## B1 strontium selenide, (001) in-plane biaxial strain of -1.2%
PET-OMat-S (machine-learned potential) results
mean lattice thermal conductivity at 300 K: 13.60 W/(m K)
lattice thermal conductivity across the c axis at 300 K: 14.65 W/(m K)
lattice thermal conductivity along the c axis at 300 K: 11.50 W/(m K)
mean lattice thermal conductivity at 300 K with a single isotope of each element: 14.43 W/(m K)